Computed values

With r2SCAN meta-GGA, we obtain for the Ba-Ca-Ag compound Ba2CaAg2 [P4/mbm] a Ca quadrupolar coupling constant CQ (absolute value) of 0.432 MHz, a position of the highest-frequency peak in the calcium NQR spectrum of 0.093 MHz, a Vzz(Ag) of 5.04 ×10²¹ V/m² and a silver electric field gradient (EFG) asymmetry parameter of 0.04.
Calculations on the Mg-Ta-Pt compound Mg2TaPt9 [P4/mmm] with r2SCAN meta-GGA yield a Ta quadrupolar coupling constant CQ (absolute value) of 241 MHz and a position of the highest-frequency peak in the tantalum NQR spectrum of 51.6 MHz.
With r²SCAN+rVV10, we obtain for La2Al2I (lanthanum aluminum iodide) [P63/mmc] an Al quadrupolar coupling constant CQ (absolute value) of 0.493 MHz, a position of the highest-frequency peak in the aluminum NQR spectrum of 0.148 MHz, a Vzz(I) of 1.01 ×10²¹ V/m², an iodine electric field gradient (EFG) asymmetry parameter of 0.00, an I quadrupolar coupling constant CQ (absolute value) of 16.7 MHz and a position of the highest-frequency peak in the iodine NQR spectrum of 5.02 MHz.
With r2SCAN meta-GGA, we obtain for BaFMnP [P4/nmm] a Mn quadrupolar coupling constant CQ (absolute value) of 23.4 MHz, a position of the highest-frequency peak in the manganese NQR spectrum of 7.02 MHz, a Vzz(P) of -1.15 ×10²¹ V/m², a phosphorus electric field gradient (EFG) asymmetry parameter of 0.00, a Vzz(F) of 1.23 ×10²¹ V/m² and a fluorine electric field gradient (EFG) asymmetry parameter of 0.00.
With r2SCAN meta-GGA, we obtain for the Sr-Mg-Pt-Sn compound SrMgPt2Sn [I-4m2] a Mg quadrupolar coupling constant CQ (absolute value) of 2.40 MHz and a position of the highest-frequency peak in the magnesium NQR spectrum of 0.720 MHz.
With r²SCAN+rVV10, we obtain for C6Cl2N4S2 [P21/c] a Cl quadrupolar coupling constant CQ (absolute value) of 73.1 MHz and a position of the highest-frequency peak in the chlorine NQR spectrum of 36.7 MHz.
With r2SCAN meta-GGA, we obtain for the Ti-Ni-Rh-Ga compound Ti3NiRh2Ga3 [P-62m] a Ga quadrupolar coupling constant CQ (absolute value) of 22.9 MHz and a position of the highest-frequency peak in the gallium NQR spectrum of 11.7 MHz.
Calculations on Sr2CeTi2O7 (strontium cerium titanium oxide) [I4/mmm] with r²SCAN+U yield a Ti quadrupolar coupling constant CQ (absolute value) of 15.9 MHz and a position of the highest-frequency peak in the titanium NQR spectrum of 3.34 MHz.
Calculations on Ni2CrSe4 (nickel chromium selenide) [P-1] with r2SCAN meta-GGA yield a Cr quadrupolar coupling constant CQ (absolute value) of 3.49 MHz and a position of the highest-frequency peak in the chromium NQR spectrum of 1.81 MHz.
Calculations on NaScCl4 (sodium scandium chloride) [Pbcn] with r²SCAN+rVV10 yield a Sc quadrupolar coupling constant CQ (absolute value) of 5.01 MHz and a position of the highest-frequency peak in the scandium NQR spectrum of 1.07 MHz.
Calculations on Hf2TiIr2In3 [Amm2] with r2SCAN meta-GGA yield a Ti quadrupolar coupling constant CQ (absolute value) of 29.1 MHz and a position of the highest-frequency peak in the titanium NQR spectrum of 6.14 MHz.
Calculations on Ba2Pt4InAs3 (barium platinum indium arsenide) [P-4m2] with r2SCAN meta-GGA yield an In quadrupolar coupling constant CQ (absolute value) of 98.8 MHz and a position of the highest-frequency peak in the indium NQR spectrum of 16.5 MHz.
Calculations on LaScPd2Ge2 (lanthanum scandium palladium germanide) [P-3m1] with r2SCAN meta-GGA yield a Sc quadrupolar coupling constant CQ (absolute value) of 12.0 MHz, a position of the highest-frequency peak in the scandium NQR spectrum of 2.57 MHz, a Vzz(Pd) of 8.28 ×10²¹ V/m², a palladium electric field gradient (EFG) asymmetry parameter of 0.00, a Pd quadrupolar coupling constant CQ (absolute value) of 132 MHz and a position of the highest-frequency peak in the palladium NQR spectrum of 39.6 MHz.
Calculations on the Ti-Zn-Al compound Ti2ZnAl3 [Cmmm] with r2SCAN meta-GGA yield a Zn quadrupolar coupling constant CQ (absolute value) of 10.9 MHz and a position of the highest-frequency peak in the zinc NQR spectrum of 2.91 MHz.
With r2SCAN meta-GGA, we obtain for BaSrIn2Ge2 [P-3m1] a Sr quadrupolar coupling constant CQ (absolute value) of 12.3 MHz, a position of the highest-frequency peak in the strontium NQR spectrum of 2.06 MHz, a Vzz(In) of 0.73 ×10²¹ V/m², an indium electric field gradient (EFG) asymmetry parameter of 0.00, an In quadrupolar coupling constant CQ (absolute value) of 13.6 MHz and a position of the highest-frequency peak in the indium NQR spectrum of 2.27 MHz.
Calculations on the Sc-Co-Ni compound Sc2CoNi [Amm2] with r2SCAN meta-GGA yield a Ni quadrupolar coupling constant CQ (absolute value) of 8.70 MHz and a position of the highest-frequency peak in the nickel NQR spectrum of 4.37 MHz.
Calculations on Na2GaAlO4 (sodium gallium aluminum oxide) [I-4] with r2SCAN meta-GGA yield an Al quadrupolar coupling constant CQ (absolute value) of 2.96 MHz, a position of the highest-frequency peak in the aluminum NQR spectrum of 0.889 MHz, a Vzz(O) of 5.51 ×10²¹ V/m², an oxygen electric field gradient (EFG) asymmetry parameter of 0.22, an O quadrupolar coupling constant CQ (absolute value) of 3.41 MHz and a position of the highest-frequency peak in the oxygen NQR spectrum of 1.01 MHz.
With r²SCAN+U, we obtain for NiRuSbO6 [P-31c] a Ru quadrupolar coupling constant CQ (absolute value) of 22.0 MHz, a position of the highest-frequency peak in the ruthenium NQR spectrum of 6.59 MHz, a Vzz(Sb) of 5.52 ×10²¹ V/m², an antimony electric field gradient (EFG) asymmetry parameter of 0.24, a Sb quadrupolar coupling constant CQ (absolute value) of 72.5 MHz and a position of the highest-frequency peak in the antimony NQR spectrum of 21.5 MHz.
Calculations on CoGe [Pnma] with r2SCAN meta-GGA yield a Ge quadrupolar coupling constant CQ (absolute value) of 39.8 MHz and a position of the highest-frequency peak in the germanium NQR spectrum of 6.52 MHz.
With r2SCAN meta-GGA, we obtain for EuLi2O4Si [P3121] a Eu quadrupolar coupling constant CQ (absolute value) of 283 MHz, a position of the highest-frequency peak in the europium NQR spectrum of 75.8 MHz, a Vzz(Si) of 0.89 ×10²¹ V/m² and a silicon electric field gradient (EFG) asymmetry parameter of 0.65.
With r2SCAN meta-GGA, we obtain for Ba2PdAl4Si3 (barium palladium aluminum silicide) [P-4m2] a Pd quadrupolar coupling constant CQ (absolute value) of 113 MHz and a position of the highest-frequency peak in the palladium NQR spectrum of 33.8 MHz.
With r²SCAN+rVV10, we obtain for KUTiTe5 [Pmma] a Ti quadrupolar coupling constant CQ (absolute value) of 17.1 MHz and a position of the highest-frequency peak in the titanium NQR spectrum of 3.66 MHz.
With r2SCAN meta-GGA, we obtain for NaBa3RhO6 (sodium barium rhodium oxide) [R-3c] a Ba quadrupolar coupling constant CQ (absolute value) of 80.1 MHz, a position of the highest-frequency peak in the barium NQR spectrum of 42.2 MHz, a Vzz(Rh) of 14.6 ×10²¹ V/m², a rhodium electric field gradient (EFG) asymmetry parameter of 0.26, a Vzz(O) of 9.21 ×10²¹ V/m² and an oxygen electric field gradient (EFG) asymmetry parameter of 0.44.
Calculations on Cs2MnSe3 [Cmcm] with r²SCAN+rVV10 yield a Mn quadrupolar coupling constant CQ (absolute value) of 13.1 MHz and a position of the highest-frequency peak in the manganese NQR spectrum of 3.80 MHz.
With r2SCAN meta-GGA, we obtain for the Ti-V compound TiV2 [I4/mmm] a V quadrupolar coupling constant CQ (absolute value) of 0.690 MHz and a position of the highest-frequency peak in the vanadium NQR spectrum of 0.147 MHz.
Calculations on NaRu2P2 (sodium ruthenium phosphide) [I4/mmm] with r2SCAN meta-GGA yield a Ru quadrupolar coupling constant CQ (absolute value) of 48.1 MHz, a position of the highest-frequency peak in the ruthenium NQR spectrum of 14.4 MHz, a Vzz(P) of 3.95 ×10²¹ V/m² and a phosphorus electric field gradient (EFG) asymmetry parameter of 0.00.
With r²SCAN+U, we obtain for CaLaFeCrO6 [Pc] a La quadrupolar coupling constant CQ (absolute value) of 43.1 MHz, a position of the highest-frequency peak in the lanthanum NQR spectrum of 8.63 MHz, a Vzz(Fe) of -2.72 ×10²¹ V/m², an iron electric field gradient (EFG) asymmetry parameter of 0.51, a Vzz(Cr) of -8.55 ×10²¹ V/m² and a chromium electric field gradient (EFG) asymmetry parameter of 0.07.
With r²SCAN+rVV10, we obtain for Cl4KOV [C2] a V quadrupolar coupling constant CQ (absolute value) of 2.74 MHz, a position of the highest-frequency peak in the vanadium NQR spectrum of 0.560 MHz, a Vzz(O) of -1.16 ×10²¹ V/m², an oxygen electric field gradient (EFG) asymmetry parameter of 0.51, an O quadrupolar coupling constant CQ (absolute value) of 0.721 MHz and a position of the highest-frequency peak in the oxygen NQR spectrum of 0.207 MHz.
With r2SCAN meta-GGA, we obtain for the Hf-Cu-Al compound Hf2CuAl3 [R-3m] a Cu quadrupolar coupling constant CQ (absolute value) of 11.4 MHz, a position of the highest-frequency peak in the copper NQR spectrum of 5.70 MHz, a Vzz(Al) of 0.94 ×10²¹ V/m², an aluminum electric field gradient (EFG) asymmetry parameter of 0.71, an Al quadrupolar coupling constant CQ (absolute value) of 3.33 MHz and a position of the highest-frequency peak in the aluminum NQR spectrum of 0.926 MHz.
Calculations on the Ca-Cu-Ag compound CaCuAg [P-6m2] with r2SCAN meta-GGA yield a Cu quadrupolar coupling constant CQ (absolute value) of 20.3 MHz, a position of the highest-frequency peak in the copper NQR spectrum of 10.1 MHz, a Vzz(Ag) of 7.87 ×10²¹ V/m² and a silver electric field gradient (EFG) asymmetry parameter of 0.00.
Calculations on the V-Co-Ni-Ir compound VCoNiIr [Pmmm] with r2SCAN meta-GGA yield a Co quadrupolar coupling constant CQ (absolute value) of 21.0 MHz, a position of the highest-frequency peak in the cobalt NQR spectrum of 4.43 MHz, a Vzz(Ni) of 1.58 ×10²¹ V/m², a nickel electric field gradient (EFG) asymmetry parameter of 0.13, a Ni quadrupolar coupling constant CQ (absolute value) of 6.19 MHz and a position of the highest-frequency peak in the nickel NQR spectrum of 3.10 MHz.
Calculations on Ge(SO4)2·2H2O [P21/c] with r²SCAN+rVV10 yield a S quadrupolar coupling constant CQ (absolute value) of 8.32 MHz and a position of the highest-frequency peak in the sulfur NQR spectrum of 4.35 MHz.